Computed values

| Compound | Symmetry | Theory | Remark | ΔH$_{f}$ [eV per atom] |
|---|---|---|---|---|
| monoclinic ordered Sb$_{2}$S$_{0.5}$Te$_{2.5}$ | C2/m | rVV10 | - | -0.15 |
| trigonal palladium tin selenide (Pd$_{2}$SnSe$_{3}$) | P$\bar{3}$m1 | r2SCAN | - | -0.38 |
| hexagonal Pd-Sn compound Pd$_{2}$Sn | P$\bar{6}$2m | HSE06 | doubtful: it includes the strain energy of another functional's geometry | -0.74 |
| HfTa2Al2 | P4/mbm | r2SCAN+SOC | doubtful: it includes the strain energy of another functional's geometry | -0.30 |
| Ag2ZnSiS4 | Pmn21 | PBEsol | - | -0.50 |
| Ba3LaRuZnO8 | Amm2 | r2SCAN | - | -2.58 |
| monoclinic indium aluminum nitride (InAl$_{2}$N$_{3}$) | Cc | r2SCAN+D3(BJ) | - | -1.12 |
| cubic Co$_{6}$BSnPb | F$\bar{4}$3m | r2SCAN | - | 0.20 |
| MoPt2Se5Te | Cm | rev-vdW-DF2 | - | -0.28 |
| rhombohedral MgSnSi$_{2}$O$_{6}$ | R3 | rev-vdW-DF2 | - | -2.50 |
| hexagonal francium scandium selenide (FrScSe$_{2}$) | P6$_{3}$/mmc | r2SCAN+D3(BJ)+SOC | doubtful: it includes the strain energy of another functional's geometry | -1.82 |
| tetragonal cesium magnesium iodide (Cs$_{2}$MgI$_{4}$) | I4/mmm | PBEsol+D3 | doubtful: it includes the strain energy of another functional's geometry | -1.82 |
| orthorhombic Ti-Nb-Ga compound TiNb$_{3}$Ga$_{2}$ | Cmmm | vdW-DF2 | doubtful: it includes the strain energy of another functional's geometry | -0.06 |
| CaMgTi2O6 | Pmn21 | rSCAN | doubtful: it includes the strain energy of another functional's geometry | -3.34 |
| cubic yttrium iridium germanide (Y$_{4}$Ir$_{7}$Ge$_{6}$) | Im$\bar{3}$m | LDA | doubtful: it includes the strain energy of another functional's geometry | -0.90 |
| orthorhombic zinc tantalum niobium fluoride (Zn$_{3}$TaNb$_{2}$F$_{18}$) | Immm | BEEF-vdW | doubtful: it includes the strain energy of another functional's geometry | -2.76 |